Calculated properties

## rhombohedral ScNbNi$_2$Sn$_2$ (#160)
phonons at Γ and the response to a field (r²SCAN) results
ε$_s$ (AMSET input): 26.7
effective polar-mode energy E$_{po}$: 33 meV

## (510)-oriented monoclinic NbMo$_4$ surface (#12)
r2SCAN results
surface energy σ: 2.92 J m-2

## Zn2PN3 (Cmc21)
r2SCAN results
bulk modulus: 195 GPa

## (010)-oriented orthorhombic Ca$_2$Au$_3$In$_5$ surface (#36)
r²SCAN+rVV10 results
work function: 4.25 eV

## beta-NaFeO2-type LiGaSe$_2$
TASK results
calculated TASK lowest direct band gap minus fundamental band gap: 0.00 eV

## tetragonal LaBi$_2$O$_4$Cl (#123)
Boltzmann equation in r²SCAN+rVV10 results
relative coherence contribution to the lattice thermal conductivity at 300 K (BTE, r2SCAN): 3.57 %
lattice thermal conductivity anisotropy κ$_{max}$/κ$_{min}$ at 300 K (dispersion-corrected r2SCAN): 6.32
lowest directional κ$_L$ at 300 K (r2SCAN+vdW): 1.38 W/(m·K)
mean relative phonon linewidth at 300 K (dispersion-corrected r2SCAN): 2.9 %
isotropic average of the lattice thermal conductivity tensor at 300 K (Boltzmann transport, r2SCAN meta-GGA): 6.28 W/(m·K)

## monoclinic HfSi$_2$O$_6$ (#15)
HSE06 results
calculated electronic band gap: 7.44 eV

## monoclinic Li$_2$ZnGeO$_4$ (#7)
r²SCAN+rVV10 results
density: 4.20 g/cm^3
energy above the convex hull of competing phases: -21 meV/atom
cohesive energy (E$_{coh}$): 4.62 eV atom⁻¹